DFT results

According to rev-vdW-DF2//r2SCAN+rVV10, the reaction MoCl5 → MoCl4* + Cl* at a full inhibitor layer of bis(dimethylamino)dimethylsilane (bound by SiMe2(NMe2)2 + 2 H* → SiC4H13N* + C2H7N; 2.0 per nm²), less one molecule per cell, on a-WO3 with 4.1 OH/nm² (W native oxide model) (1.46 nm² cell) (remark: not checked against measurements; one patch of a glass that a learned potential made) has a reaction energy to the adsorbed products, relative to the separated reactants of -1.10 eV.